{"compound": "CdZn4S5", "space_group": "P3m1", "method": "DFT-r2SCAN", "centre of the most intense infrared absorption band [cm^-1]": 267, "intensity of the strongest IR band [km/mol]": 930, "total infrared absorption intensity [km/mol]": 2696, "largest ω_LO among the polar modes [cm^-1]": 348, "experiment": "Cd0.2Zn0.8S (alloy): zone-centre LO phonon 348 cm⁻¹ (main oscillator of two-mode spectrum, infrared reflection)"}
{"compound": "Nb2La5O12", "space_group": "C2/m", "method": "r2SCAN and HSE06", "centre of the most intense infrared absorption band [cm^-1]": 216, "intensity of the strongest IR band [km/mol]": 3174, "total infrared absorption intensity [km/mol]": 20378, "largest ω_LO among the polar modes [cm^-1]": 712}
{"compound": "orthorhombic CaGe2O5", "method": "DFT-r2SCAN", "centre of the most intense infrared absorption band [cm^-1]": 487, "intensity of the strongest IR band [km/mol]": 921, "total infrared absorption intensity [km/mol]": 5676, "largest ω_LO among the polar modes [cm^-1]": 789}
{"compound": "NaI3O8", "space_group": "P-4", "method": "DFT-r2SCAN", "centre of the most intense infrared absorption band [cm^-1]": 484, "intensity of the strongest IR band [km/mol]": 1907, "total infrared absorption intensity [km/mol]": 8106, "largest ω_LO among the polar modes [cm^-1]": 833}
{"compound": "Zn2MnTa2O8", "space_group": "C2/c", "method": "r2SCAN+U and HSE06", "centre of the most intense infrared absorption band [cm^-1]": 301, "intensity of the strongest IR band [km/mol]": 1293, "total infrared absorption intensity [km/mol]": 11747, "largest ω_LO among the polar modes [cm^-1]": 847}
{"compound": "C5H8LiNO4", "space_group": "P1", "method": "r2SCAN+rVV10 and r2SCAN", "centre of the most intense infrared absorption band [cm^-1]": 2949, "intensity of the strongest IR band [km/mol]": 1145, "total infrared absorption intensity [km/mol]": 9532, "largest ω_LO among the polar modes [cm^-1]": 3240}
{"compound": "BeCd2O3", "space_group": "Cmc21", "method": "DFT-r2SCAN", "centre of the most intense infrared absorption band [cm^-1]": 640, "intensity of the strongest IR band [km/mol]": 911, "total infrared absorption intensity [km/mol]": 4067, "largest ω_LO among the polar modes [cm^-1]": 823}
{"compound": "AlGaS3", "space_group": "Cmc21", "method": "r2SCAN+rVV10 and r2SCAN", "centre of the most intense infrared absorption band [cm^-1]": 345, "intensity of the strongest IR band [km/mol]": 858, "total infrared absorption intensity [km/mol]": 2325, "largest ω_LO among the polar modes [cm^-1]": 468}
{"compound": "W2ErLiO8", "space_group": "P2/c", "method": "DFT-r2SCAN", "centre of the most intense infrared absorption band [cm^-1]": 789, "intensity of the strongest IR band [km/mol]": 2146, "total infrared absorption intensity [km/mol]": 11000, "largest ω_LO among the polar modes [cm^-1]": 936}
{"compound": "Ca4Mn3O3(BO3)3(CO3)", "space_group": "P63", "method": "r2SCAN+U and HSE06", "centre of the most intense infrared absorption band [cm^-1]": 1234, "intensity of the strongest IR band [km/mol]": 4531, "total infrared absorption intensity [km/mol]": 21584, "largest ω_LO among the polar modes [cm^-1]": 1529}
{"compound": "colquiriite-type NiCaLiF6", "method": "r2SCAN+U and PBEsol+U", "centre of the most intense infrared absorption band [cm^-1]": 400, "intensity of the strongest IR band [km/mol]": 693, "total infrared absorption intensity [km/mol]": 2715, "largest ω_LO among the polar modes [cm^-1]": 587}
{"compound": "Ba3SbP", "space_group": "P21/c", "method": "r2SCAN+rVV10 and r2SCAN", "centre of the most intense infrared absorption band [cm^-1]": 204, "intensity of the strongest IR band [km/mol]": 560, "total infrared absorption intensity [km/mol]": 1988, "largest ω_LO among the polar modes [cm^-1]": 244}
{"compound": "BaMoB2O6", "space_group": "P-1", "method": "r2SCAN+U and HSE06", "centre of the most intense infrared absorption band [cm^-1]": 1174, "intensity of the strongest IR band [km/mol]": 4084, "total infrared absorption intensity [km/mol]": 11914, "largest ω_LO among the polar modes [cm^-1]": 1427}
{"compound": "Ba3CO3Cl4", "space_group": "Pnma", "method": "DFT-r2SCAN", "centre of the most intense infrared absorption band [cm^-1]": 1443, "intensity of the strongest IR band [km/mol]": 1337, "total infrared absorption intensity [km/mol]": 4299, "largest ω_LO among the polar modes [cm^-1]": 1485}
{"compound": "18H-SiC", "space_group": "P3m1", "method": "DFT-r2SCAN", "centre of the most intense infrared absorption band [cm^-1]": 801, "intensity of the strongest IR band [km/mol]": 1497, "total infrared absorption intensity [km/mol]": 2591, "largest ω_LO among the polar modes [cm^-1]": 978, "experiment": "SiC (β, F-43m): zone-centre LO phonon 970 cm⁻¹"}
{"compound": "K2OHBr", "space_group": "P21/m", "method": "DFT-r2SCAN", "centre of the most intense infrared absorption band [cm^-1]": 553, "intensity of the strongest IR band [km/mol]": 204, "total infrared absorption intensity [km/mol]": 817, "largest ω_LO among the polar modes [cm^-1]": 3763}
{"compound": "cubic CsSrCl3", "space_group": "Pm-3m", "method": "r2SCAN+rVV10 and r2SCAN", "centre of the most intense infrared absorption band [cm^-1]": 258, "intensity of the strongest IR band [km/mol]": 411, "total infrared absorption intensity [km/mol]": 642, "largest ω_LO among the polar modes [cm^-1]": 290}
{"compound": "ZrCaGe2O7", "space_group": "C2", "method": "DFT-r2SCAN", "centre of the most intense infrared absorption band [cm^-1]": 728, "intensity of the strongest IR band [km/mol]": 1795, "total infrared absorption intensity [km/mol]": 9440, "largest ω_LO among the polar modes [cm^-1]": 924}
{"compound": "Mo3Ba2O10", "space_group": "C2/m", "method": "r2SCAN+U and HSE06", "centre of the most intense infrared absorption band [cm^-1]": 600, "intensity of the strongest IR band [km/mol]": 2920, "total infrared absorption intensity [km/mol]": 20942, "largest ω_LO among the polar modes [cm^-1]": 868}
{"compound": "NbSbO4", "space_group": "Pna21", "method": "DFT-r2SCAN", "centre of the most intense infrared absorption band [cm^-1]": 511, "intensity of the strongest IR band [km/mol]": 1422, "total infrared absorption intensity [km/mol]": 11047, "largest ω_LO among the polar modes [cm^-1]": 908}
{"compound": "Zn2Ge2AsP3", "space_group": "C2", "method": "DFT-r2SCAN", "centre of the most intense infrared absorption band [cm^-1]": 337, "intensity of the strongest IR band [km/mol]": 399, "total infrared absorption intensity [km/mol]": 1743, "largest ω_LO among the polar modes [cm^-1]": 393}
{"compound": "FeMg2SrH8", "space_group": "P-3m1", "method": "DFT-r2SCAN", "centre of the most intense infrared absorption band [cm^-1]": 649, "intensity of the strongest IR band [km/mol]": 3641, "total infrared absorption intensity [km/mol]": 10627, "largest ω_LO among the polar modes [cm^-1]": 1862}
{"compound": "α-BiSeO3Cl", "method": "DFT-r2SCAN", "centre of the most intense infrared absorption band [cm^-1]": 705, "intensity of the strongest IR band [km/mol]": 870, "total infrared absorption intensity [km/mol]": 4191, "largest ω_LO among the polar modes [cm^-1]": 809}
{"compound": "La2TeF4", "space_group": "R-3m", "method": "DFT-r2SCAN", "centre of the most intense infrared absorption band [cm^-1]": 168, "intensity of the strongest IR band [km/mol]": 1140, "total infrared absorption intensity [km/mol]": 2748, "largest ω_LO among the polar modes [cm^-1]": 421}
{"compound": "orthorhombic BaSi2", "method": "DFT-r2SCAN", "centre of the most intense infrared absorption band [cm^-1]": 117, "intensity of the strongest IR band [km/mol]": 120, "total infrared absorption intensity [km/mol]": 587, "largest ω_LO among the polar modes [cm^-1]": 506}
{"compound": "RuMgF6", "space_group": "R-3", "method": "r2SCAN and HSE06", "centre of the most intense infrared absorption band [cm^-1]": 570, "intensity of the strongest IR band [km/mol]": 1156, "total infrared absorption intensity [km/mol]": 2698, "largest ω_LO among the polar modes [cm^-1]": 701}
{"compound": "RbLi2Ga2B3O9", "space_group": "P2/c", "method": "DFT-r2SCAN", "centre of the most intense infrared absorption band [cm^-1]": 1235, "intensity of the strongest IR band [km/mol]": 2830, "total infrared absorption intensity [km/mol]": 11250, "largest ω_LO among the polar modes [cm^-1]": 1448}
{"compound": "ZnPSeS2", "space_group": "C2/m", "method": "r2SCAN+rVV10 and r2SCAN", "centre of the most intense infrared absorption band [cm^-1]": 561, "intensity of the strongest IR band [km/mol]": 481, "total infrared absorption intensity [km/mol]": 1561, "largest ω_LO among the polar modes [cm^-1]": 590}
{"compound": "ZnMgSe2", "space_group": "P3m1", "method": "r2SCAN+rVV10 and r2SCAN", "centre of the most intense infrared absorption band [cm^-1]": 299, "intensity of the strongest IR band [km/mol]": 344, "total infrared absorption intensity [km/mol]": 921, "largest ω_LO among the polar modes [cm^-1]": 337}
{"compound": "MnSe2O5", "space_group": "Pbcn", "method": "r2SCAN+U and HSE06", "centre of the most intense infrared absorption band [cm^-1]": 725, "intensity of the strongest IR band [km/mol]": 932, "total infrared absorption intensity [km/mol]": 4979, "largest ω_LO among the polar modes [cm^-1]": 898}
{"compound": "YSr2F8", "space_group": "P-1", "method": "r2SCAN and HSE06", "centre of the most intense infrared absorption band [cm^-1]": 242, "intensity of the strongest IR band [km/mol]": 291, "total infrared absorption intensity [km/mol]": 2682, "largest ω_LO among the polar modes [cm^-1]": 458}
{"compound": "SrH4P2O4", "space_group": "C2/c", "method": "r2SCAN+rVV10 and r2SCAN", "centre of the most intense infrared absorption band [cm^-1]": 1148, "intensity of the strongest IR band [km/mol]": 760, "total infrared absorption intensity [km/mol]": 4535, "largest ω_LO among the polar modes [cm^-1]": 2447}